Calculated properties

Calculations on an Au-for-Pd substitution (AuPd) in monoclinic Cu4Pd (C2/m) (1 out of 6) with vdW-DF3-opt1 yield a density of states within about 0.4 eV of the Fermi energy of 0.318 states/eV per atom.
Calculations on a Cr-for-Pd substitution (CrPd) in trigonal SnPdF6 (P-31c) (1 out of 6) with r²SCAN yield a density of states within about 0.4 eV of the Fermi energy of 0.200 states/eV per atom, a degree of spin polarisation around E_F of -100 % and a max. atomic spin moment m_s of 2.605 Bohr magnetons.
With HSE, we obtain for the neutral La vacancy (VLa) (next to 3 As, 1 Sb and 2 Te) in monoclinic La4SbAs2Te (P2/m) (supercell size: 32 atoms) a density of states within about 0.4 eV of the Fermi energy of 0.137 states/eV per atom.
Calculations on cubic MnIrBa2O6 (Fm-3m) with r2SCAN-L (remark: doubtful: the cells may be in different spin or electronic states, so their differences needn't come from the stated change) yield a density of states within about 0.4 eV of the Fermi energy of 0.743 states/eV per atom and a degree of spin polarisation around E_F of 27.35 %.
Calculations on Sc substituting for Ta in Ta2GaC MAX phase (P63/mmc) (1 in 16) with r²SCAN yield a density of states within about 0.4 eV of the Fermi energy of 0.325 states/eV per atom.
Calculations on the neutral Si vacancy (VSi) (next to 4 Mo, 6 Si and 2 W) in orthorhombic MoTiW2Si4 (Pmm2) (supercell size: 32 atoms) with HSE yield a density of states within about 0.4 eV of the Fermi energy of 0.379 states/eV per atom.
With r²SCAN, we obtain for neutral Y on the Al site (YAl) in tetragonal AlY2CaO (P4/mmm) (supercell size: 30 atoms) a density of states within about 0.4 eV of the Fermi energy of 0.613 states/eV per atom.
Calculations on Rh3S8 (R-3) with DFT-LDA yield a density of states within about 0.4 eV of the Fermi energy of 0.348 states/eV per atom.
With r²SCAN, we obtain for a Hf-for-Ta substitution (HfTa) in tetragonal RhTa (P4/nmm) (1 out of 16) a density of states within about 0.4 eV of the Fermi energy of 0.833 states/eV per atom.
Calculations on a neutral Ni-on-Co antisite in Ru2CoNi2Al3 (R3m) (32-atom cell) with r2SCAN+rVV10 yield a density of states within about 0.4 eV of the Fermi energy of 0.524 states/eV per atom, a degree of spin polarisation around E_F of -37.93 %, a net spin magnetic moment per cell of 10.7 Bohr magnetons and a max. atomic spin moment m_s of 2.196 Bohr magnetons.
With HSE, we obtain for a Li-for-Ag substitution (LiAg) in orthorhombic Ag2Ba (Cmmm) (1 out of 16) (remark: doubtful) a density of states within about 0.4 eV of the Fermi energy of 0.360 states/eV per atom.
Calculations on As substituting for Si in LaCu2GeSi (I4mm) (1 in 5) with r²SCAN yield a density of states within about 0.4 eV of the Fermi energy of 0.237 states/eV per atom.
With r²SCAN, we obtain for Ga4PBiSb2 (P-42m) a density of states within about 0.4 eV of the Fermi energy of 0.047 states/eV per atom, a Voigt–Reuss–Hill shear modulus of 34.68 GPa, a modulus of elasticity (Hill average) of 86.16 GPa, an E_mix (ref. Ga4PBi3 and Ga4PSb3, both P-43m) of 4.888 meV per atom, a ν (Hill average) of 0.242 and a v_L (polycrystal) of 4.185 km/s.
With N12, we obtain for the neutral Ce vacancy (VCe) in cubic Rh12Ce4Si (Im-3m) (supercell size: 34 atoms) a density of states within about 0.4 eV of the Fermi energy of 1.282 states/eV per atom.
With SOGGA, we obtain for trigonal Mn6CN2 (P-31m) a density of states within about 0.4 eV of the Fermi energy of 0.792 states/eV per atom, a degree of spin polarisation around E_F of 14.73 % and a max. atomic spin moment m_s of 2.099 Bohr magnetons.
Calculations on neutral Si on the Ge site (SiGe) in tetragonal WTaGeSi3 (P4mm) (supercell size: 24 atoms) with GGA-PBEsol yield a density of states within about 0.4 eV of the Fermi energy of 0.238 states/eV per atom.
With r²SCAN, we obtain for BaLaAl2Ge2 (P-3m1) a density of states within about 0.4 eV of the Fermi energy of 0.422 states/eV per atom.
Calculations on a neutral Zn vacancy in TiNi9Zn2 (P4/mmm) (48-atom cell) with vdW-DF2 yield a density of states within about 0.4 eV of the Fermi energy of 1.097 states/eV per atom, a degree of spin polarisation around E_F of -25.08 % and a max. atomic spin moment m_s of 0.479 Bohr magnetons.
With GGA-PBEsol, we obtain for Sn substituting for Si in SrRhCoSi2 (I-4m2) (1 in 10) a density of states within about 0.4 eV of the Fermi energy of 0.465 states/eV per atom.
Calculations on a Ga-for-Mn substitution (GaMn) in L21 AlCo2Mn (1 out of 8) with BEEF-vdW yield a density of states within about 0.4 eV of the Fermi energy of 0.736 states/eV per atom, a degree of spin polarisation around E_F of 47.61 %, a net spin magnetic moment per cell of 28.49 Bohr magnetons and a max. atomic spin moment m_s of 2.739 Bohr magnetons.
With BLYP, we obtain for Sc2IrNi3 (R-3m) a density of states within about 0.4 eV of the Fermi energy of 0.880 states/eV per atom.
With HSE, we obtain for monoclinic Y2LaMg9 (C2/m) a density of states within about 0.4 eV of the Fermi energy of 0.693 states/eV per atom.
Calculations on a neutral Cu-on-Au antisite in AuCu3 (P63/mmc) (24-atom cell) with HSEsol (remark: doubtful) yield a density of states within about 0.4 eV of the Fermi energy of 0.256 states/eV per atom.
Calculations on purple gold (Al2Au) with vdW-DF-C09 yield a density of states within about 0.4 eV of the Fermi energy of 0.293 states/eV per atom.
Calculations on a Sb-for-Sn substitution (SbSn) in monoclinic SnGe11 (Cm) (1 out of 4) with r²SCAN yield a density of states within about 0.4 eV of the Fermi energy of 0.145 states/eV per atom.
Calculations on monoclinic Al6CuTi7 (P2/m) with HSE yield a density of states within about 0.4 eV of the Fermi energy of 0.631 states/eV per atom.
Calculations on the neutral W vacancy (VW) (site 2 of 2) in monoclinic Mo3W4 (C2/m) (supercell size: 28 atoms) with HSE yield a density of states within about 0.4 eV of the Fermi energy of 0.422 states/eV per atom.
With r2SCAN+SOC, we obtain for W substituting for Nb (next to 3 C and 3 N) in Zr3Nb2CN4 (Cm) (1 in 6) a density of states within about 0.4 eV of the Fermi energy of 0.318 states/eV per atom.
Calculations on WRh7 (Fm-3m) with r2SCAN+rVV10 yield a density of states within about 0.4 eV of the Fermi energy of 1.024 states/eV per atom.
With HSE, we obtain for orthorhombic PdNbSi (Pnma) a density of states within about 0.4 eV of the Fermi energy of 0.426 states/eV per atom.
Calculations on neutral N in an interstitial position (N_i) in hexagonal AlMo4GeC2 (P-6m2) (supercell size: 32 atoms) with LAK yield a density of states within about 0.4 eV of the Fermi energy of 0.505 states/eV per atom.
With GGA-PBEsol, we obtain for tetragonal AlGaTi (I41/amd) a density of states within about 0.4 eV of the Fermi energy of 0.448 states/eV per atom.